[transition-state theory on rev-vdW-DF2//r2SCAN+rVV10] amorphous SiO2 with 4.1 OH/nm², reaction O-H* + Ru(dmbd)(CO)3 → O-Ru(CO)3(dmbd·H)* (Ru(dmbd)(CO)3 = tricarbonyl(2,3-dimethylbutadiene)ruthenium) at a full inhibitor layer of (dimethylamino)trimethylsilane (bound by SiMe3(NMe2) + H* → SiC3H9* + C2H7N; 2.8 per nm²), less one molecule per cell,, surface cell area 1.45 nm², p = 10 Pa (remark: not checked against measurements; one patch of a glass that a learned potential made; the slab has a lower form; with estimated vibrations): Arrhenius activation energy of the reaction from the adsorbed state (250 °C) = 2.18 eV, log10 of the rate constant of the reaction from the adsorbed state in s⁻¹ (250 °C) = -10.0, log10 of the reverse rate constant in s⁻¹ (250 °C) = 2.2, log10 of the forward rate per site in s⁻¹, ignoring the reverse reaction (250 °C) = -19.9